Formula	Space group	Case	Method	d_min(Se–Se) [Å]
In6Te7Se	Pm	middle pair	r²SCAN+D3(BJ)	4.249